First-principles data

rock-salt MgSe [Fm-3m] by rSCAN -> formation enthalpy -1.46 eV per atom; vs observed: formation enthalpy = -272 kJ/mol (NaCl type (B1), 298 K)
Mg3Zn3Al4N8 [C2] by PBE+D3 (remark: doubtful: it includes the strain energy of another functional's geometry) -> formation enthalpy -0.77 eV per atom